When BaAuSi (P6₃/mmc) is calculated with GGA-PBEsol, the energy of formation is -0.62 eV/atom.
We ran OFR2 on InB₃P₄ (Cm) and found that its energy of formation is -0.10 eV/atom.
We ran r²SCAN on TiMoCo₆ (P4/mmm) and found that its energy of formation is 0.02 eV/atom.
We ran LDA on Ti₄Pt (R-3m) (remark: doubtful: it includes the strain energy of another functional's geometry) and found that its energy of formation is -0.45 eV/atom.
When LiAgCl₂ (P-4m2) is calculated with PET-MAD-S 1.6 (machine-learned potential), the energy of formation is -1.35 eV/atom.
When Ba₃Mg₂Cu₂P₄ (P-3m1) is calculated with PET-MAD-S 1.6 (machine-learned potential), the energy of formation is -1.01 eV/atom.
We ran HSE on ScBiOS₂ (Ima2) (remark: doubtful: it includes the strain energy of another functional's geometry) and found that its energy of formation is -1.56 eV/atom.
We ran SevenNet-l3i5 (machine-learned potential) on ordered Mg₀.₅Cd₀.₅O (C2/c) and found that its energy of formation is -1.67 eV/atom.